Relaxed structures from a DFT study of O on As's site at the As core of the 90° Shockley partial in BAs (F-43m)

They can include metastable forms and reference structures, such as a clean host or a free molecule. Learned potentials proposed many of the starting structures, and made any amorphous part.

The defect in the dipole's cell (As287B288O, charge +1), relaxed in r2SCAN:
576
Lattice="16.5858 -16.6472 0.0114 18.557 16.6472 -0.0169 0 0 13.5337" pbc="T T T"
As 17.321 -14.203 0.019
B 19.238 -13.495 0.021
As 13.272 -11.448 0.015
As 19.148 -11.419 0.015
B 15.228 -10.742 0.017
B 21.068 -10.701 0.01
As 9.278 -8.685 0.019
As 15.198 -8.656 0.013
As 21.041 -8.643 0.008
B 17.158 -7.965 0.013
As 17.182 -5.885 0.014
As 22.993 -5.907 0.005
B 24.937 -5.253 0.019
B 7.26 -5.173 0.011
B 13.262 -5.177 0.01
B 19.146 -5.197 0.011
As 24.978 -3.205 0.037
As 7.192 -3.078 0.002
As 13.345 -3.087 0.011
As 19.236 -3.122 0.015
B 3.215 -2.43 0.02
B 15.359 -2.415 0.013
B 21.205 -2.436 0.01
As 21.419 -0.365 0.003
As 15.582 -0.338 0.027
B 0.98 0.355 0.022
B 17.568 0.35 0.013
As 17.8 2.425 0.015
As 23.723 2.371 0.015
As 29.965 2.365 0.007
As 6.489 2.49 0.005
As 12.068 2.553 0.022
B 19.788 3.116 0.017
B 31.915 3.118 0.003
B 14.004 3.177 0.009
As 25.837 5.127 0.028
As 14.08 5.23 0.003
As 19.894 5.194 0.012
B 27.829 5.836 0.009
B 16.024 5.902 0.004
B 21.876 5.873 0.017
As 16.055 7.966 -0.002
As 21.909 7.961 0.009
B 23.878 8.649 0.013
B 17.997 8.659 -0.001
As 17.976 10.734 -0.008
As 23.862 10.749 0.003
B 19.916 11.431 -0.003
As 19.834 13.511 -0.008
B 26.91 -2.568 0.091
As 2.982 -0.337 0.059
B 6.742 0.393 0.077
B 25.788 3.009 0.057
B 11.609 0.568 0.297
As 27.164 -0.585 0.5
B 9.953 0.562 0.993
As 29.469 -0.556 1.55
As 9.326 2.54 1.526
As 10.307 -3.007 1.591
B 7.363 5.968 1.642
As 14.392 -14.216 1.7
B 16.324 -13.503 1.707
As 16.228 -11.428 1.706
As 22.036 -11.395 1.692
B 12.248 -10.787 1.708
B 18.166 -10.732 1.705
As 12.232 -8.673 1.7
As 18.133 -8.656 1.703
As 23.931 -8.647 1.676
B 8.29 -7.967 1.713
B 14.207 -7.97 1.707
B 20.076 -7.961 1.701
B 25.875 -8.004 1.689
As 25.875 -5.976 1.697
As 14.23 -5.873 1.707
As 20.096 -5.894 1.703
As 8.292 -5.841 1.699
B 27.805 -5.322 1.73
B 16.212 -5.194 1.707
B 22.045 -5.216 1.698
B 10.281 -5.127 1.652
As 4.244 -3.104 1.714
As 16.299 -3.11 1.713
As 22.112 -3.148 1.705
B 29.703 -2.583 1.679
B 24.061 -2.488 1.719
B 6.202 -2.367 1.727
B 12.388 -2.354 1.685
B 18.288 -2.425 1.707
As 24.197 -0.4 1.717
As 18.48 -0.348 1.71
B 20.47 0.343 1.695
B 33.201 0.343 1.653
B 14.701 0.363 1.732
As 14.905 2.442 1.704
As 20.739 2.414 1.711
As 3.635 2.456 1.705
B 28.856 2.974 1.706
B 16.868 3.124 1.707
B 22.768 3.084 1.719
B 5.517 3.194 1.686
B 11.181 3.304 1.682
As 28.819 5.114 1.699
As 16.97 5.199 1.699
As 22.854 5.171 1.713
As 11.204 5.31 1.686
B 24.855 5.833 1.729
B 13.142 5.939 1.687
B 18.932 5.889 1.702
As 13.155 7.982 1.683
As 18.969 7.968 1.695
As 24.877 7.952 1.709
B 15.091 8.657 1.685
B 20.928 8.66 1.699
As 15.068 10.715 1.676
As 20.912 10.746 1.692
B 16.992 11.42 1.679
B 22.867 11.452 1.696
As 16.912 13.492 1.666
B 18.826 14.2 1.677
As 18.597 16.292 1.676
As 27.804 -3.299 1.766
As 12.735 -0.281 1.77
B 3.96 0.375 1.764
As 26.717 2.313 1.792
As 6.028 -0.267 1.864
B 26.142 0.291 1.981
As 9.85 -0.236 3.028
B 8.351 3.275 3.248
B 9.406 -2.3 3.292
As 32.282 -0.38 3.331
B 30.26 0.305 3.294
As 8.328 5.299 3.312
As 17.322 -14.203 3.399
B 19.237 -13.493 3.404
As 13.275 -11.449 3.396
As 19.145 -11.423 3.397
B 15.23 -10.744 3.397
B 21.068 -10.721 3.39
As 9.278 -8.685 3.402
As 15.199 -8.659 3.396
As 21.035 -8.662 3.389
B 11.247 -7.956 3.389
B 17.157 -7.969 3.395
B 22.968 -7.982 3.375
As 17.18 -5.89 3.396
As 22.972 -5.941 3.385
As 11.258 -5.835 3.371
B 24.914 -5.319 3.383
B 13.252 -5.161 3.4
B 19.141 -5.202 3.395
B 7.311 -5.114 3.4
As 24.925 -3.3 3.393
As 30.647 -3.212 3.383
As 13.313 -3.063 3.41
As 19.225 -3.127 3.397
As 7.299 -2.974 3.392
B 3.199 -2.434 3.395
B 15.342 -2.408 3.41
B 21.186 -2.445 3.396
As 21.347 -0.367 3.398
As 2.962 -0.34 3.406
B 23.296 0.302 3.39
B 0.982 0.356 3.378
B 11.793 0.395 3.446
B 17.566 0.352 3.426
As 17.802 2.427 3.404
As 23.711 2.364 3.437
As 29.963 2.379 3.372
As 12.03 2.483 3.372
As 6.466 2.556 3.393
B 13.979 3.142 3.391
B 19.792 3.116 3.404
B 31.919 3.116 3.373
As 25.84 5.125 3.446
As 14.066 5.212 3.382
As 19.897 5.196 3.397
B 27.835 5.834 3.401
B 16.016 5.889 3.387
B 21.881 5.878 3.403
B 10.251 5.965 3.372
As 10.252 7.99 3.379
As 16.049 7.956 3.379
As 21.916 7.971 3.393
B 12.199 8.63 3.383
B 17.992 8.653 3.383
B 23.893 8.666 3.399
As 12.194 10.659 3.391
As 17.972 10.729 3.374
As 23.889 10.781 3.387
B 14.106 11.378 3.377
B 19.911 11.427 3.379
As 19.827 13.505 3.37
B 15.943 14.18 3.361
B 26.827 -2.605 3.469
As 15.559 -0.331 3.45
B 25.808 3.01 3.496
B 6.92 0.56 3.69
As 26.499 -0.605 3.8
B 8.566 0.553 4.4
As 9.19 2.522 4.927
As 10.295 -3.006 5.042
As 24.233 -0.569 4.964
As 29.494 -0.418 5.016
B 33.226 0.345 5.035
B 7.369 5.954 5.029
As 14.387 -14.218 5.084
B 16.321 -13.507 5.091
As 16.225 -11.431 5.091
As 22.033 -11.388 5.09
B 12.276 -10.753 5.089
B 18.164 -10.736 5.09
As 12.249 -8.656 5.081
As 18.129 -8.662 5.088
As 23.934 -8.652 5.063
B 8.289 -7.973 5.096
B 14.217 -7.961 5.087
B 20.07 -7.972 5.083
B 25.873 -7.991 5.079
As 25.874 -5.961 5.085
As 14.238 -5.871 5.086
As 20.086 -5.909 5.085
As 8.291 -5.848 5.088
B 27.816 -5.326 5.087
B 16.218 -5.194 5.089
B 22.03 -5.243 5.078
B 10.275 -5.129 5.069
As 27.808 -3.302 5.099
As 22.083 -3.192 5.084
As 4.222 -3.12 5.083
As 16.308 -3.113 5.092
B 24.023 -2.585 5.076
B 29.667 -2.516 5.055
B 6.161 -2.369 5.081
B 18.294 -2.425 5.092
B 12.342 -2.349 5.123
As 18.505 -0.349 5.11
B 20.486 0.344 5.105
B 3.837 0.371 5.118
As 14.889 2.443 5.095
As 20.739 2.416 5.103
As 3.629 2.462 5.087
B 16.862 3.12 5.092
B 22.759 3.089 5.112
B 28.952 3.079 5.096
B 5.52 3.212 5.089
B 11.13 3.176 5.059
As 11.177 5.236 5.061
As 16.967 5.198 5.084
As 22.853 5.174 5.101
As 28.875 5.168 5.086
B 24.853 5.836 5.123
B 13.124 5.896 5.075
B 18.93 5.886 5.087
As 13.15 7.945 5.074
As 18.967 7.965 5.078
As 24.876 7.952 5.098
B 15.089 8.634 5.07
B 20.925 8.655 5.082
As 15.077 10.691 5.062
As 20.906 10.741 5.073
B 16.997 11.415 5.064
B 22.859 11.442 5.076
As 16.928 13.491 5.054
B 18.841 14.2 5.063
As 18.628 16.295 5.054
As 5.793 -0.285 5.17
As 12.504 -0.258 5.246
B 14.585 0.371 5.155
As 26.988 2.332 5.169
B 27.55 0.296 5.257
As 8.672 -0.266 6.405
As 30.652 -3.226 6.732
B 9.14 -2.331 6.667
As 32.351 -0.376 6.732
B 30.41 0.297 6.688
B 8.347 3.256 6.66
As 8.319 5.285 6.717
B 10.249 5.948 6.75
B 14.109 11.37 6.742
B 15.948 14.178 6.738
As 17.319 -14.203 6.788
B 19.237 -13.496 6.789
As 13.28 -11.444 6.784
As 19.147 -11.421 6.783
B 15.232 -10.739 6.785
B 21.067 -10.703 6.777
As 9.281 -8.687 6.788
As 15.2 -8.654 6.782
As 21.038 -8.647 6.776
B 11.253 -7.968 6.771
B 17.158 -7.966 6.781
B 22.976 -7.963 6.758
As 11.272 -5.857 6.753
As 17.181 -5.886 6.783
As 22.988 -5.915 6.769
B 24.935 -5.262 6.776
B 7.26 -5.173 6.778
B 13.264 -5.176 6.778
B 19.144 -5.201 6.78
As 24.971 -3.215 6.788
As 7.191 -3.078 6.769
As 13.347 -3.086 6.781
As 19.229 -3.124 6.783
B 26.931 -2.62 6.792
B 21.199 -2.45 6.777
B 3.216 -2.429 6.789
B 15.362 -2.414 6.785
As 21.461 -0.381 6.761
As 2.981 -0.336 6.83
As 15.589 -0.337 6.802
B 17.58 0.349 6.794
B 23.524 0.291 6.764
B 0.979 0.354 6.797
B 6.739 0.393 6.844
As 17.803 2.425 6.787
As 23.771 2.354 6.775
As 29.991 2.368 6.781
As 6.487 2.489 6.772
As 12.067 2.553 6.79
B 19.792 3.113 6.791
B 31.93 3.124 6.773
B 14.003 3.177 6.779
As 25.861 5.09 6.809
As 14.079 5.23 6.774
As 19.895 5.192 6.783
B 27.839 5.832 6.78
B 16.023 5.902 6.773
B 21.878 5.871 6.788
As 10.25 7.981 6.755
As 16.055 7.965 6.768
As 21.909 7.96 6.778
B 12.195 8.631 6.764
B 23.878 8.65 6.783
B 17.996 8.66 6.768
As 12.188 10.666 6.768
As 17.977 10.734 6.762
As 23.861 10.75 6.771
B 19.916 11.432 6.766
As 19.835 13.512 6.763
B 25.851 2.936 6.853
As 27.219 -0.627 7.042
B 11.608 0.568 7.065
B 9.951 0.562 7.761
As 29.469 -0.565 8.265
As 9.324 2.54 8.294
As 23.932 -8.641 8.445
B 10.281 -5.127 8.419
As 10.307 -3.007 8.358
B 29.713 -2.586 8.421
B 33.207 0.343 8.448
B 7.363 5.972 8.41
As 16.913 13.49 8.442
As 14.394 -14.216 8.476
B 16.325 -13.503 8.479
As 16.229 -11.428 8.475
As 22.037 -11.392 8.46
B 12.25 -10.788 8.475
B 18.167 -10.731 8.474
As 12.234 -8.674 8.468
As 18.135 -8.656 8.471
B 8.291 -7.969 8.479
B 14.209 -7.97 8.475
B 20.077 -7.96 8.469
B 25.874 -7.992 8.459
As 25.876 -5.958 8.466
As 14.232 -5.873 8.476
As 20.099 -5.895 8.471
As 8.292 -5.842 8.465
B 27.813 -5.329 8.481
B 16.216 -5.193 8.477
B 22.045 -5.215 8.464
As 27.82 -3.313 8.487
As 22.113 -3.154 8.466
As 4.243 -3.103 8.483
As 16.306 -3.109 8.484
B 24.048 -2.5 8.472
B 6.202 -2.366 8.495
B 12.389 -2.354 8.453
B 18.3 -2.425 8.481
As 18.52 -0.352 8.485
As 24.302 -0.45 8.51
As 12.734 -0.281 8.538
B 20.544 0.337 8.481
B 3.96 0.376 8.534
B 14.7 0.364 8.5
As 14.905 2.443 8.473
As 20.764 2.409 8.476
As 3.635 2.457 8.474
B 28.862 2.966 8.479
B 16.867 3.124 8.476
B 22.796 3.067 8.483
B 5.517 3.196 8.455
B 11.179 3.304 8.451
As 28.825 5.106 8.466
As 16.969 5.199 8.467
As 22.866 5.16 8.475
As 11.203 5.31 8.457
B 24.866 5.82 8.492
B 13.142 5.936 8.462
B 18.931 5.889 8.47
As 24.881 7.945 8.473
As 13.157 7.977 8.463
As 18.968 7.968 8.463
B 15.091 8.657 8.457
B 20.927 8.661 8.466
As 15.07 10.715 8.451
As 20.911 10.747 8.46
B 16.993 11.42 8.451
B 22.867 11.454 8.463
B 18.827 14.2 8.452
As 18.601 16.293 8.462
As 6.027 -0.266 8.632
As 26.787 2.165 8.603
B 26.328 -0.08 8.78
O 26.842 -0.896 9.828
As 9.849 -0.236 9.794
B 26.837 -2.331 10.046
B 8.351 3.278 10.016
B 22.979 -7.956 10.143
As 11.258 -5.836 10.138
As 24.97 -3.198 10.149
B 9.405 -2.3 10.059
As 32.235 -0.384 10.109
B 30.165 0.296 10.06
As 29.948 2.373 10.143
As 12.029 2.483 10.139
B 31.911 3.109 10.146
As 8.328 5.303 10.08
B 10.251 5.973 10.14
As 10.249 8.001 10.148
As 16.049 7.958 10.149
As 17.971 10.729 10.144
B 14.097 11.39 10.146
B 19.91 11.427 10.148
As 19.825 13.505 10.142
B 15.927 14.182 10.13
As 17.324 -14.201 10.17
B 19.239 -13.489 10.173
As 13.271 -11.455 10.165
As 19.149 -11.418 10.165
B 15.227 -10.746 10.166
B 21.072 -10.712 10.158
As 9.278 -8.688 10.167
As 15.199 -8.66 10.164
As 21.044 -8.648 10.157
B 11.246 -7.958 10.155
B 17.159 -7.967 10.163
As 17.186 -5.887 10.165
As 22.995 -5.904 10.152
B 13.252 -5.161 10.167
B 19.151 -5.196 10.164
B 24.939 -5.246 10.151
B 7.311 -5.113 10.166
As 30.626 -3.201 10.15
As 13.314 -3.063 10.177
As 19.247 -3.121 10.171
As 7.299 -2.974 10.159
B 3.198 -2.433 10.165
B 15.345 -2.408 10.177
B 21.219 -2.436 10.171
As 21.451 -0.369 10.194
As 2.964 -0.339 10.179
As 15.565 -0.332 10.212
B 23.464 0.291 10.218
B 0.985 0.357 10.155
B 11.791 0.394 10.212
B 17.576 0.351 10.187
As 17.807 2.426 10.166
As 23.744 2.358 10.2
As 6.467 2.558 10.161
B 25.816 2.977 10.236
B 13.978 3.142 10.16
B 19.798 3.113 10.164
As 25.851 5.105 10.199
As 14.066 5.211 10.153
As 19.9 5.194 10.16
B 27.834 5.83 10.162
B 16.015 5.89 10.155
B 21.884 5.875 10.162
As 21.918 7.969 10.155
B 12.191 8.65 10.158
B 17.992 8.654 10.152
B 23.894 8.667 10.159
As 12.178 10.689 10.164
As 23.889 10.782 10.151
B 6.922 0.562 10.458
B 8.568 0.554 11.166
As 9.191 2.523 11.693
As 12.243 -8.662 11.847
As 23.937 -8.64 11.829
B 25.873 -7.968 11.844
As 25.869 -5.93 11.848
B 22.056 -5.206 11.849
B 27.778 -5.225 11.835
B 10.275 -5.128 11.834
As 27.739 -3.15 11.821
As 4.224 -3.12 11.849
As 10.294 -3.006 11.808
B 29.635 -2.495 11.824
B 6.162 -2.369 11.848
As 29.3 -0.427 11.761
B 33.199 0.344 11.8
B 11.13 3.178 11.825
As 11.176 5.239 11.826
As 16.968 5.197 11.848
B 13.121 5.904 11.843
B 18.932 5.885 11.85
B 7.371 5.963 11.796
As 13.145 7.958 11.842
As 18.968 7.964 11.843
B 15.085 8.641 11.837
B 20.927 8.654 11.846
As 15.068 10.699 11.829
As 20.907 10.739 11.839
B 16.99 11.418 11.832
B 22.86 11.441 11.841
As 16.914 13.493 11.823
B 18.831 14.2 11.831
As 18.613 16.294 11.821
As 14.381 -14.219 11.852
B 16.318 -13.507 11.86
As 16.225 -11.43 11.858
As 22.036 -11.383 11.857
B 12.264 -10.764 11.856
B 18.166 -10.732 11.857
As 18.135 -8.655 11.855
B 8.289 -7.972 11.859
B 14.214 -7.965 11.854
B 20.079 -7.959 11.85
As 14.237 -5.873 11.852
As 20.105 -5.89 11.853
As 8.291 -5.848 11.853
B 16.219 -5.194 11.855
As 16.312 -3.113 11.858
As 22.141 -3.143 11.861
B 24.101 -2.481 11.863
B 18.301 -2.424 11.857
B 12.341 -2.35 11.888
As 24.467 -0.455 11.889
As 5.796 -0.285 11.937
As 18.512 -0.348 11.865
B 20.495 0.344 11.859
B 3.843 0.372 11.885
B 14.583 0.37 11.916
As 26.915 2.316 11.942
As 14.89 2.441 11.859
As 20.741 2.416 11.861
As 3.632 2.464 11.854
B 16.863 3.119 11.854
B 22.757 3.093 11.866
B 28.914 3.054 11.86
B 5.522 3.216 11.856
As 22.851 5.176 11.86
As 28.855 5.154 11.851
B 24.849 5.844 11.869
As 24.875 7.956 11.854
As 12.503 -0.259 12.01
B 27.311 0.31 12.237
As 8.674 -0.266 13.172
B 9.141 -2.331 13.433
B 30.316 0.29 13.431
B 8.348 3.257 13.426
B 11.251 -7.968 13.537
B 22.978 -7.957 13.526
As 11.271 -5.857 13.519
As 30.622 -3.214 13.499
As 32.294 -0.376 13.478
B 23.43 0.302 13.512
As 8.32 5.287 13.481
B 10.25 5.953 13.513
As 10.248 7.988 13.515
B 12.183 8.663 13.522
As 12.165 10.717 13.519
B 14.097 11.384 13.508
B 15.925 14.182 13.505
